First-principles data

DFT-PBE predicts that SnFe4Ge7 (Amm2) ((100) plane strained biaxially by +2%, remaining dimensions unchanged) has a net spin moment of 0.4 μB/atom.